First-principles data

At the SOGGA level, the (101) surface plane of Sc4HfNi5 intermetallic (P4/mmm) (9.2 Å thick film) shows a work function of 3.7 eV.
According to PET-OMat-S (machine-learned potential), Sn substituting for Bi in Sc2PBi (P63/mmc) (1 in 8) has a substitution energy of 0.0 eV.
According to r2SCAN, Ga2SeSTe (Cc) has an energy of formation of -0.7 eV/atom.
According to PBEsol, CaNiIn2 (Cmcm) has a density of states within about 0.2 eV of the Fermi level of 0.456 states/eV per atom.
According to HSE06, RuCu3Ni5 intermetallic (Imm2) (remark: doubtful: the cell isn't fully relaxed) has a volume of 12 Å³/atom.
According to r2SCAN, the (100) surface of Cs2TiClBr5 (I4mm) (3.7 Å film) has an electron affinity of 4.5 eV.
According to PET-MAD-S 1.6 (machine-learned potential), the hafnium molybdenum silicide HfMoSi4 (P4/mmm) has a volume of 15 Å³/atom.
At the r2SCAN+rVV10 level, a V_K^0 center in K2TeBr4I2 (C2/m) (36-atom host supercell, chemical potentials taken from the elemental phases) shows a defect formation energy of 4.6 eV.
At the r2SCAN level, Ti substituting for Lu (8-fold site) in Lu5Sn3 (P63/mcm) (10% Ti) shows a density of states within about 0.4 eV of the Fermi level of 0.491 states/eV per atom and a spin polarisation near the Fermi level of 18.10 %.
At the HSE06 level, the tantalum tin selenide Ta2SnSe4 (Imm2) shows a density of states within about 0.2 eV of the Fermi level of 0.303 states/eV per atom.
According to HISS, the (110) surface plane of NiCu3 intermetallic (P4/mmm) (3.5 Å thick film) has a spin polarisation near the Fermi level of -4.94 % and a largest spin moment on one atom of 0.952 μB.
According to r2SCAN+SOC, a Bi_As center (site 2 of 2) in Sc5As4Se (C2/m) (sublattice concentration 1/12) (remark: doubtful: it includes the strain energy of another functional's geometry) has a substitution energy of 2.1 eV.